DFT results

PET-MAD-S 1.6 (machine-learned potential) run on KCdSb (P4/nmm), (001)-plane biaxial strain: -2% finished: V/N = 31 Å³ per atom